First-principles data

When a neutral vacant sulfur site (VS) in NiAlS2 (I-42d) (32-site supercell) is calculated with DFT-PBEsol, the density of states within about 0.4 eV of the Fermi level is 0.610 states/eV per atom, the spin polarisation near the Fermi level is -54.44 %, the net spin moment of the cell is 7.941 μB and the largest spin moment on one atom is 0.914 μB.

When orthorhombic CaGe2O5 is calculated with DFT-HSE06 (remark: doubtful: it includes the strain energy of another functional's geometry), the energy of formation is -2.1 eV/atom.

When Sc3Rh2PdGa3 (P-62m) is calculated with PET-OMat-S (machine-learned potential), the shear modulus (Hill average) is 39.13 GPa, the Young's modulus (Hill average) is 105.0 GPa, the elastic constant C11 is 169.5 GPa, the elastic constant C12 is 93.07 GPa, the elastic constant C13 is 92.49 GPa and the elastic constant C33 is 117.6 GPa.

When a neutral vacant palladium site (VPd) (11-fold site) in PtPd5As (P4/mmm) (pure-element reservoirs, 28-atom supercell) is calculated with DFT-r2SCAN, the defect formation energy is 1.1 eV.